Simulation summary

According to RPBE//rev-vdW-DF2, SiHN(C(CH3)(NCH3))(CH3)* + H* formation from SiH2N(C(CH3)(NCH3))(CH3)* on a (111)-oriented Ni surface has a forward barrier Ea,fwd, referenced to the adsorbed reactant of 0.46 eV.
According to rev-vdW-DF2, cyclo[C(CHC)CCCHCH]* → CCHCHC(C)CHC* on Ir(111) (remark: this method missed its lab check; the saddle has no imaginary mode on a rigid slab; DFT didn't follow the whole path) has a forward barrier Ea,fwd, referenced to the adsorbed reactant of 0.18 eV.
According to rev-vdW-DF2, the reaction cyclo[CCH(O)CH2CH2CCHCH2CH]* → cyclo[CCH(O)CH2CH2CCHCHCH]* + H* on Rh(211) (remark: this method missed its lab check) has a forward barrier Ea,fwd, referenced to the adsorbed reactant of 0.48 eV.
At the rev-vdW-DF2 level, SiH2Cl(a) → SiHCl(a) + H(a) on the Si-terminated (111) face of CoSi2 (remark: this method missed its lab check) shows a forward barrier Ea,fwd, referenced to the adsorbed reactant of 0.20 eV.
At the RPBE//rev-vdW-DF2 level, the dissociation of adsorbed Ti(NH3)Br3 into adsorbed Ti(NH2)Br3 and H on the N/Ti-terminated TiN(100) surface shows a forward barrier Ea,fwd, referenced to the adsorbed reactant of 0.61 eV.
According to rev-vdW-DF2, RuO2(ads) → RuO(ads) + O(ads) on Ru(0001) at a CO precoverage of 3.9 nm⁻² (periodic surface cell of 1.02 square nanometres) (remark: this method missed its lab check on clean surfaces' barriers) has a forward barrier Ea,fwd, referenced to the adsorbed reactant of 0.50 eV and an Ea of the reverse step, with the products adsorbed apart as the reference of 1.07 eV.
At the rev-vdW-DF2 level, the reaction SiCl2CH2CHCH2* → CH2CHCH2* + SiCl2* on Si-terminated PtSi(011) (axes b < a < c) (remark: this method missed its lab check) shows a forward barrier Ea,fwd, referenced to the adsorbed reactant of 1.25 eV.
According to r2SCAN+rVV10//rev-vdW-DF2, the reaction AlCpCl2* → AlCpCl* + Cl* on Al/Ir-terminated IrAl(110) (remark: the same calculation in rev-vdW-DF2 missed its lab check; the saddle has no imaginary mode on a rigid slab) has a forward barrier Ea,fwd, referenced to the adsorbed reactant of 0.31 eV and an apparent activation energy relative to the gas-phase reactant of -3.25 eV.
At the optB88-vdW//rev-vdW-DF2 level, the dissociation of adsorbed AlH3Br into adsorbed AlH2Br and H on the Al/Sc-terminated Al3Sc(111) surface (remark: the same calculation in rev-vdW-DF2 missed its lab check; the saddle has no imaginary mode on a rigid slab; the saddle is mainly another motion than the bond's breaking) shows a forward barrier Ea,fwd, referenced to the adsorbed reactant of 0.05 eV.
At the r2SCAN+rVV10//rev-vdW-DF2 level, the NiSi(010) surface step CH3NH2(ad) → CH2NH2(ad) + H(ad) (Ni/Si-terminated, cell edges b < a < c) (remark: the same calculation in rev-vdW-DF2 missed its lab check) shows a forward barrier Ea,fwd, referenced to the adsorbed reactant of 1.42 eV and an apparent activation energy relative to the gas-phase reactant of -0.23 eV.
According to RPBE//rev-vdW-DF2, the reaction AlH3* → AlH2* + H* on Al-terminated RuAl(100) has a forward barrier Ea,fwd, referenced to the adsorbed reactant of 0.80 eV and an apparent activation energy relative to the gas-phase reactant of -1.23 eV.
According to r2SCAN+rVV10//rev-vdW-DF2, cleavage of a bond to H in SiHN(C(CH3)(NCH3))(CH3)* forming SiN(C(CH3)(NCH3))(CH3)* and H* on CsCl-type RuSi(110) terminated by a mixed Ru/Si layer (remark: the same calculation in rev-vdW-DF2 missed its lab check) has a forward barrier Ea,fwd, referenced to the adsorbed reactant of 1.29 eV.